Computed values

With GGA-PBE, we obtain for B₂EuRh₃ [P6/mmm, No. 191] a heat of formation of -0.62 eV/atom.
Calculations on Cr₃F₉K [C2/c, No. 15] with r2SCAN+U yield a largest altermagnetic splitting between spin-up and spin-down bands of 0.09 eV, an average altermagnetic (AM) splitting of opposite-spin bands of 0.014 eV and an energy gain of the most stable altermagnetic configuration over the lowest non-altermagnetic one of 1.0 meV per magnetic atom.
With HSE, we obtain for BaO₂Pd [Cmcm, No. 63] a heat of formation of -1.66 eV/atom.
With r²SCAN, we obtain for C₂CaLaRe [Pnma, No. 62] a heat of formation of -0.28 eV/atom.
With HSE, we obtain for Ca₂GeN₄Zn₂ [R3̄m, No. 166] a calculated lowest direct bandgap of 1.51 eV.
With r²SCAN, we obtain for BaMgN₃Ta [I4mm, No. 107] an atomic volume of 14.5 Å³/atom.
With r²SCAN, we obtain for Fe₃Na₂O₆ [C2/m, No. 12] a mass per unit volume of 4.14 g/cm^3, an energy relative to competing phases of 58 meV atom⁻¹ and an E_coh per atom of 4.66 eV/atom.
With HSE, we obtain for rhombohedral double perovskite Ba₂BiO₆Sb a calculated lowest direct bandgap of 3.98 eV.
With r2SCAN+U, we obtain for F₂₉Ni₅Ra₅ [P1, No. 1] an atomic volume of 17.6 Å³/atom.
With r2SCAN+rVV10, we obtain for HNaO [Amm2, No. 38] a K_0 of 45 GPa.
With r2SCAN+U, we obtain for Mn₂NbO₆Sc [R3, No. 146] a heat of formation of -2.87 eV/atom.
Calculations on Br₂Gd₂P [P3m1, No. 156] with r2SCAN+rVV10 yield a maximum local moment m_max of 7.15 Bohr magnetons, a net magnetization of 0.04 T, a modulus of the electron spin polarization P(E_F) of 7 % and an energetic preference for ferromagnetism over the lowest-lying alternative ordering of -6.7 meV per magnetic atom.